DFT results

NbSe3TeW [P3m1, No. 156], In_Nb defect, 1 in 4 by PBE+D3(BJ) -> substitution energy 2.67 eV
Co3NiSi8 [Pmmm, No. 47], Zn_Co defect (site 2 of 2), 1 in 6 by DFT-LDA -> substitution energy 3.00 eV
Ge3N8Si3 [P-6, No. 174], C_N defect (next to 1 Ge and 2 Si), 1 in 24 by DFT (PBE) -> substitution energy 2.85 eV
Si4GeC3 [P-43m], N substituting for Ge, 1 in 4 by PBE+D3(BJ) (remark: doubtful: it includes the strain energy of another functional's geometry) -> substitution energy -4.66 eV
Si3Ti3V2 [P63/mcm, No. 193], Mn_V defect, 1 in 8 by MS2 (remark: doubtful: it includes the strain energy of another functional's geometry) -> substitution energy 0.45 eV
GeO4Zr [P4/nbm, No. 125], In_Ge defect, 1 in 4 by PET-OMat-S (machine-learned potential) -> substitution energy 2.32 eV
Al2C3Zr5 [C2/m, No. 12], Hf_Zr defect (site 3 of 3), 1 in 15 by DFT (PBE) (remark: doubtful: it includes the strain energy of another functional's geometry) -> substitution energy -0.19 eV
Al2As3Ga2Sb [Pmm2, No. 25], Ge_Sb defect, 1 in 4 by DFT (PBE) (remark: doubtful: it includes the strain energy of another functional's geometry) -> substitution energy 0.70 eV
beta-N4Si3 [P63/m, No. 176], Sb_Si defect, 1 in 12 by SevenNet-0 (machine-learned potential) -> substitution energy 5.32 eV
CoSi2 [I4/mmm, No. 139], Ga_Si defect, under +1% of biaxial strain in the (001) plane, 1 in 16 by DFT (PBEsol) -> substitution energy 0.78 eV
AgBa2Cu2NaO4 [P-1, No. 2], Zn_Cu defect (6-fold site), 1 in 6 by PET-OMat-S (machine-learned potential) -> substitution energy -0.05 eV
MoN2Nb [Pmm2, No. 25], W_Nb defect, 1 in 8 by PET-OMat-S (machine-learned potential) -> substitution energy 1.82 eV